DFT results

According to DFT-PBEsol, C2 Cr1 Ti1 (R-3m, no. 166) (remark: without LO-TO splitting) has a highest zone-center phonon of 732 cm-1.